Simulation summary

compound & symmetry & system & functional & volume [Å3/atom] \\
\hline
ordered Hf$_{0.25}$Zr$_{0.25}$Ti$_{0.5}$Si$_{2}$ & Pm, #6 & -1.6% biaxial strain in the (100) plane & SevenNet-l3i5 (machine-learned potential) & 15 \\
yttrium nitride (Y$_{4}$N$_{3}$) & R-3m, #166 & at 16 GPa & PET-OMat-S (machine-learned potential) & 15 \\
MgGeIn2Ga2O8 & Cm & - & HSE06 & 12 \\
NbNi5 & F-43m & at 6 GPa & MACE-MPA-0 (machine-learned potential) & 12 \\
ZrGe$_{2}$Si$_{3}$N$_{8}$ & Cc, #9 & - & PBEsol & 12 \\
NiCu5 & R32 & - & r2SCAN & 11 \\
manganese cobalt boride (Mn$_{2}$Co$_{21}$B$_{6}$) & Fm-3m, #225 & +0.75% biaxial strain in the (001) plane & PET-OMat-S (machine-learned potential) & 10 \\
Hf-W-Mn compound HfWMn$_{4}$ & F-43m, #216 & - & r2SCAN-L & 13 \\